Simulation summary

At the rev-vdW-DF2//r²SCAN+rVV10 level, butanethiol adsorbed on GaN(0001) with 75% of the surface Ga atoms bearing OH and 25% bearing H2O (1.05 nm² cell) (remark: not checked against measurements; the polar slab has an unscreened field; the slab has a lower form) shows a non-dissociative adsorption energy (negative if bound) of -0.58 eV.
According to rev-vdW-DF2//r²SCAN+rVV10, bis(ethylcyclopentadienyl)ruthenium adsorbed on a full inhibitor layer of aniline (bound by aniline → C6H6N* + ½ H2; 4.5 per nm²) on TiN (100), bare (1.78 nm² cell) (remark: not checked against measurements) has a non-dissociative adsorption energy (negative if bound) of -0.50 eV.